DFT results

cubic BaSiGe (P2₁3, No. 198) / r²SCAN / BaSi₂–BaGe₂ mixing energy (P4332 endmembers as reference): 11.34 meV atom⁻¹
rhombohedral ordered BaSi₁.₂₅Ge₀.₇₅ (R3, No. 146) / HSE / BaSi₂–BaGe₂ mixing energy (P4332 endmembers as reference): 7.93 meV atom⁻¹